First-principles data

[r²SCAN] La5Sn2As (I4/mcm): Sn 5p PDOS per atom integrated over occupied states = 2.7, normalized first moment of the occupied Sn 5p projected density of states about EF = -1.97 eV, As 4s PDOS per atom integrated over occupied states = 1.6, normalized first moment of the occupied As 4s projected density of states about EF = -10.65 eV, As 4p PDOS per atom integrated over occupied states = 3.8, normalized first moment of the occupied As 4p projected density of states about EF = -2.74 eV
[HSE06] C6H10O2S (Pnma): calculated Eg (direct) = 5.88 eV, calculated energy gap including spin-orbit interaction = 5.85 eV
[r²SCAN] Pt6NiMo (P4/mmm): nearest-neighbour bond length d(Mo–Pt) = 2.75 Å, first-neighbor distance r(Pt–Pt) = 2.75 Å, nearest-neighbour bond length d(Ni–Pt) = 2.76 Å
[HSE06] BiNiPtO6 (P42nm): magnitude of the largest Ni magnetic moment within atomic spheres = 1.72 μB, magnitude of the largest Pt magnetic moment within atomic spheres = 0.33 μB, magnitude of the largest O magnetic moment within atomic spheres = 0.21 μB
[r²SCAN] HgK2Cs3F9 (P-3m1): abs(m_spin) on Hg (SOC) = 0.55 μB, total ms (with SOC) = 1.96 μB per formula unit
[r2SCAN+rVV10] MgPbBaBr6 (P-31c): nearest-neighbour bond length d(Mg–Br) = 2.68 Å, nearest-neighbour bond length d(Pb–Br) = 3.01 Å, nearest-neighbour bond length d(Ba–Br) = 3.21 Å
[r²SCAN] RhYSi (P4/nmm): unscreened Drude plasma energy = 3.26 eV, minimum unscreened ħω_p over polarizations = 3.05 eV, energy of the lowest plasmon mode = 16.40 eV, solar energy absorption of an opaque layer = 47 %, light transmittance τv of a 10 nm layer = 30 %, spectral width of the hyperbolic regime = 0.00 eV
[r2SCAN+rVV10 shifted to the HSE06 gap] PuCsGeS4 (P-1): refractive index (589 nm, 31° from c) = 2.10, real part of the refractive index at 589 nm with the electric field 18° off the b axis = 2.19, refractive index at 589 nm for light polarized at 8° to a = 2.24
[r²SCAN] Bi2PtPd2 (R-3m): Im ε_inter at ħω = 0.5 eV = 104, Im ε_inter at ħω = 0.75 eV = 55, Im ε_inter at ħω = 1 eV = 36, Im ε_inter at ħω = 1.25 eV = 31, Im ε_inter at ħω = 1.5 eV = 27, Im ε_inter at ħω = 2 eV = 18
[r²SCAN] Cu3Ir (R-3m): mean imaginary part of the interband dielectric function from 800 to 2500 nm = 35
[r2SCAN+rVV10 shifted to the HSE06 gap] WOTe7Cl5 (Pcca): refractive index along the a axis at 589 nm = 3.45, b-axis refractive index at 589 nm = 3.27, RI at 589 nm (along c) = 3.80
[r²SCAN] PuInSrO6 (P-31c): me* = 7.80 m₀
[r²SCAN] Zn5CoSc6 (Cmmm): plasma frequency ωp = 3.30 eV, root mean square (RMS) electron velocity on the Fermi surface = 3.41 ×10⁵ m/s, ρλ = 16.4 ×10⁻¹⁶ Ω m², ωp,min = 2.50 eV, highest plasma frequency ωp in any direction = 3.84 eV, product of bulk resistivity and mean free path (ρ0λ) along the optimal axis = 12.2 ×10⁻¹⁶ Ω m²
[r2SCAN+rVV10] ZrBr2 (P-1): calculated Eg (direct) = 0.72 eV
[r²SCAN] InLi4F7 (F-43m): mean Bader atomic volume of lithium = 2.9 Å^3, mean Bader atomic volume of indium = 11.2 Å^3, mean Bader atomic volume of fluorine = 16.9 Å^3
[r²SCAN] La2Mg4NiAg (Amm2): average Bader charge of La = 1.07 e, average Bader charge of Mg = 0.90 e, average Bader charge of Ni = -3.02 e, average Bader charge of Ag = -2.71 e
[r2SCAN+U] WMoF6 (R-3): ab-plane hole mass = 9.4 m₀, mh* along c = 7.0 m₀
[r²SCAN] ZnRhCoMn (F-43m): density of states at the Fermi level = 0.37 per eV per atom
[r²SCAN] IrRhFe4 (C2/m): Fe 3d PDOS per atom integrated over occupied states = 6.6, normalized first moment of the occupied Fe 3d projected density of states about EF = -3.21 eV, Rh 4d PDOS per atom integrated over occupied states = 8.4, normalized first moment of the occupied Rh 4d projected density of states about EF = -3.14 eV, Ir 5d PDOS per atom integrated over occupied states = 8.1, normalized first moment of the occupied Ir 5d projected density of states about EF = -3.35 eV
[r²SCAN] RuYGe2 (P2_1/m): mean imaginary part of the interband dielectric function from 800 to 2500 nm = 25
[r2SCAN + spin-orbit coupling] Hf(P2S6)2 (I41/a): spin-splitting energy ΔE (VB) = 0.00 meV, valence-band spin-splitting coefficient α = 0.00 eV Å, magnitude of the conduction-band spin splitting = 0.00 meV, conduction-band spin-splitting coefficient α = 0.00 eV Å
[r2SCAN+rVV10] 3R-MoSe2 (R3m): ab-plane hole mass = 0.85 m₀, mh* along c = 1.1 m₀; vs expt.: MoSe2 (phase not stated): hole mass 0.67 m_e (monolayer, spin-resolved, lighter of two spin-split valence bands), hole mass 0.75 m_e (monolayer, spin-resolved, heavier of two spin-split valence bands)
[r²SCAN] Al2Ni4Y2La (C2/m): absorption cross section per particle volume (C_abs/V) for a small sphere immersed in water, 400 to 700 nm = 19 μm²/μm³, absorption cross section per particle volume (C_abs/V) for a small sphere immersed in water, 700 to 1350 nm = 5.6 μm²/μm³
[r²SCAN] α-WP2: R(450 nm) = 44 %, R(550 nm) = 45 %, R(633 nm) = 42 %, R(650 nm) = 41 %